Simulation summary

In the lab, UB12 (Fm-3m) shows a formation enthalpy of -433.2 kJ/mol (298 K). According to r2SCAN meta-GGA, UB12 (uranium dodecaboride) in Fm-3m, cubic has a heat of formation of -0.3 eV per atom.
According to r2SCAN meta-GGA, In3SbS2 in Immm, orthorhombic has a heat of formation of -0.4 eV per atom.
At the r2SCAN meta-GGA level, ZnTm3N in Pnma, orthorhombic shows a heat of formation of -1.0 eV per atom.
At the r2SCAN meta-GGA level, YThIr2 in Amm2 shows a heat of formation of -1.0 eV per atom.
According to HSE06 hybrid DFT, BaCr2O4 in Pmmn has a heat of formation of -2.5 eV per atom.
At the DFT (PBEsol) level, Mo5B6 in Cmmm, orthorhombic shows a heat of formation of -0.5 eV per atom.
According to r2SCAN meta-GGA, β-lithium beryllium silicate has a heat of formation of -2.8 eV per atom.
According to DFT (PBEsol), HgAg2SiSe4 in I-42m, tetragonal has a heat of formation of -0.2 eV per atom.
According to r²SCAN+rVV10, ZrY4N5 in I4/m, tetragonal has a heat of formation of -2.0 eV per atom.
At the r²SCAN+rVV10 level, TlHg5Ca6 in Immm, orthorhombic shows a heat of formation of -0.6 eV per atom.
According to r2SCAN meta-GGA, cubic antiperovskite BiSr3N has a heat of formation of -1.1 eV per atom.
As measured, BaMnO4 (Pnma) has a formation enthalpy of -2.04 eV/atom. According to r2SCAN meta-GGA, barite-type barium manganate has a heat of formation of -2.2 eV per atom.
At the r2SCAN meta-GGA level, Ba2Cu5Si4 in C2/m shows a heat of formation of -0.3 eV per atom.
At the r2SCAN meta-GGA level, GaIrMg2 in P63/mmc, hexagonal shows a heat of formation of -0.5 eV per atom.
According to r2SCAN meta-GGA, Ti4FeZn in P4/mmm has a heat of formation of -0.1 eV per atom.
At the HSEsol level, Ag16In8Al7BSe32 in I-4 shows a heat of formation of -0.6 eV per atom.
At the r2SCAN meta-GGA level, LaLu8Y7O16(O2)8 in Cm shows a heat of formation of -3.2 eV per atom.
At the r2SCAN meta-GGA level, Ga8CoSc2 in P4/mmm, tetragonal shows a heat of formation of -0.5 eV per atom.
At the r2SCAN meta-GGA level, Zn12HfTi23O60 in Cm shows a heat of formation of -2.8 eV per atom.
At the HSEsol level, Al2SiTe in I-42d, tetragonal shows a heat of formation of -0.2 eV per atom.
According to r²SCAN+rVV10, Rb2PbO2 in P-1 has a heat of formation of -1.4 eV per atom.
According to r2SCAN meta-GGA, ErNaP2S6 in P-1, triclinic has a heat of formation of -1.1 eV per atom.
At the r²SCAN+rVV10 level, TbCsS2 in P63/mmc, hexagonal shows a heat of formation of -2.2 eV per atom.
At the r²SCAN+D4 level, Ga2HgSe2 in R-3m, rhombohedral shows a heat of formation of -0.5 eV per atom.